First-principles data

Crystal  Case  Functional  Remark  Overall barrier to wall passage through the defect, lower-barrier direction [eV]  Maximum cumulative energy rise as the domain wall passes the defect, harder direction [eV]  Barrier to domain-wall motion in the defect-free reference, same wall area [eV]
substitutional Ba on the Pb site at the (101)-oriented head-to-tail 90° domain wall of tetragonal PbTiO₃  net defect charge 0, site x = 0, y = 0, z = 0 in the nonpolar parent's cell, 89 Å² of domain boundary per defect  PBEsol on r2SCAN+rVV10 geometries  not checked against measurements; a lower bound  0.114  0.115  0.047